Calculated properties

crystal	symmetry	theory	remark	result
tetragonal AuBiO2	#99	r2SCAN	doubtful: it includes the strain energy of another functional's geometry	formation energy -0.3 eV per atom
TiSi2C2Sn	P3m1	LDA	-	density of states within about 0.2 eV of the Fermi level 0.484 states/eV per atom; largest spin moment on one atom 0.001 μB; spin polarisation near the Fermi level 16.24 %